Compound	Symmetry	System	Theory	Remark	Result	observed
Mn₂Fe₂Ni₃	No. 107	copper incorporated on the nickel sublattice (next to 4 Mn and 8 Ni), 16.7% Cu	PBEsol	doubtful	average DOS within approximately ±0.4 eV of the Fermi level 1.187 states/eV per atom; spin polarization near the Fermi level 10.01 %; net magnetic moment of the simulation cell (spin only) 9.961 Bohr magnetons; maximum site-projected spin moment 2.474 Bohr magnetons	-
In₃ZnGa₁₁P₁₅	No. 1	-	HSE06	-	theoretical largest energy gap near the Fermi level 2.194 eV; theoretical E_LUMO − E_HOMO 0.000 eV	-
MgY₃Pd₂CuAl₂	No. 38	neutral copper on the palladium site, 36-atom cell, from the pure elements	r²SCAN+SOC	doubtful: it includes the strain energy of another functional's geometry	formation energy 1.4 eV	-
Rh₁₄CuAl	No. 123	neutral missing rhodium atom (site 1 of 5), 32-atom cell, from the pure elements	LDA	doubtful: it includes the strain energy of another functional's geometry	formation energy 2.4 eV	-
L12-ordered Fe₃Pt	-	lead incorporated on the iron sublattice, 1 in 24	PBEsol	-	average DOS within approximately ±0.4 eV of the Fermi level 1.158 states/eV per atom; spin polarization near the Fermi level -25.06 %; net magnetic moment of the simulation cell (spin only) 60.74 Bohr magnetons; maximum site-projected spin moment 2.775 Bohr magnetons	-
HfZrSe2Te2	Pm	sheet, 2 layers	rVV10	-	energy of cleavage 0.4 J/m^2	-
As14Au2Te19	P1	far pair	HSE06	doubtful: it includes the strain energy of another functional's geometry	pair interaction energy E_int (negative values indicate attraction) -0.845 eV	-
YPd₂Sn₂ (100)	No. 129	6.6 Å film	SG4	-	surface energy per unit area 1.2 J/m^2	-
MgGeP₂	No. 122	gold incorporated on the germanium sublattice, 1 in 8	r²SCAN+rVV10	-	energy of substitution 2.6 eV	-
NaSe	P63/mmc	Cl substituting for Se, 1 in 16	r²SCAN+D4	doubtful: it includes the strain energy of another functional's geometry	energy of substitution -1.0 eV	-
Fe₃Co₄Ni₅	No. 10	platinum incorporated on the nickel sublattice (site 1 of 3), 1 in 10	r2SCAN	-	average DOS within approximately ±0.4 eV of the Fermi level 0.650 states/eV per atom; spin polarization near the Fermi level -58.45 %; net magnetic moment of the simulation cell (spin only) 38.29 Bohr magnetons; maximum site-projected spin moment 3.092 Bohr magnetons	-
Fr₂NaInF₆ (110)	No. 225	9.5 Å film	HISS	doubtful: it includes the strain energy of another functional's geometry	surface energy per unit area 0.3 J/m^2	-
Ag₄SnSb (110)	No. 123	10.5 Å film	r2SCAN	-	surface energy per unit area 0.4 J/m^2	-
NiTeO₄	No. 14	sulfur incorporated on the oxygen sublattice (next to 2 Ni and 1 Te), 1 in 24	PBEsol	-	net magnetic moment of the simulation cell (spin only) 0.074 Bohr magnetons; maximum site-projected spin moment 1.439 Bohr magnetons	-
BaCuTeO₆ (11-20)	No. 149	7.7 Å film	SG4	doubtful: it includes the strain energy of another functional's geometry	surface energy per unit area 0.9 J/m^2	-
TiMo₇	No. 10	neutral missing molybdenum atom (site 1 of 4), 32-atom cell, Mo-rich	PBEsol	-	formation energy 3.7 eV	-
TaV₃Te₈	No. 187	neutral vanadium on the tellurium site (site 2 of 4), 36-atom cell	rVV10	-	average outward movement of the atoms coordinating the defect site -0.252 Å; largest displacement of a host atom 0.253 Å	-
EuI₂ (001)	No. 62	8.2 Å film	HSE06	-	valence band maximum below the vacuum level 5.5 eV	-
InMnBr₃	No. 62	-	LDA	-	maximum site-projected spin moment 4.767 Bohr magnetons	-
BaPtSnGe2	I4mm	Pd substituting for Pt, 1 in 5	PBEsol	-	average DOS within approximately ±0.4 eV of the Fermi level 0.355 states/eV per atom	-
SrCF (010)	No. 12	4.1 Å film	HSEsol	-	valence band maximum below the vacuum level 5.8 eV	-
Ga₇AlP₇As	No. 8	germanium incorporated on the phosphorus sublattice (site 1 of 7), 1 in 14	LDA	doubtful	net magnetic moment of the simulation cell (spin only) 0.005 Bohr magnetons; maximum site-projected spin moment 0.001 Bohr magnetons	-
TaWMo₃ (010)	No. 8	6.7 Å film	r2SCAN	-	E_vac − EF 4.7 eV	-
Ti₂CrZn (110)	No. 123	4.3 Å film	HSE06	-	E_vac − EF 4.1 eV	-
W₂Cr (001)	No. 63	4.3 Å film	r2SCAN	-	average DOS within approximately ±0.2 eV of the Fermi level 0.982 states/eV per atom	-
CuSn₂ (100)	No. 62	5.3 Å film	r2SCAN	-	surface energy per unit area 0.5 J/m^2	-
SrW₂O₆ (010)	No. 12	8.8 Å film	v2-sregTM	-	conduction band minimum below the vacuum level 4.2 eV	-
InGaP2	P1	Zn substituting for Ga (site 2 of 2), 1 in 8	PBEsol	-	theoretical largest energy gap near the Fermi level 1.010 eV; theoretical E_LUMO − E_HOMO 0.000 eV	undoped Ga0.5In0.5P (alloy, F-43m): band gap 1.98 eV
InSn₃Se₄	No. 123	-	HSE06	-	theoretical bandgap 0.0 eV	-
SrLa2Ag2Al7	C2/m	neutral Ag vacancy, 36-atom cell	OFR2	-	average DOS within approximately ±0.4 eV of the Fermi level 0.464 states/eV per atom	-
CaNiGa₆	No. 123	aluminum incorporated on the gallium sublattice (9-fold site), 1 in 24	r²SCAN+SOC	-	average DOS within approximately ±0.4 eV of the Fermi level 0.258 states/eV per atom	-
InGaSe₃	No. 12	nanosheet, 2 layers	r²SCAN+D3(BJ)	-	electron effective mass 0.20 mₑ	-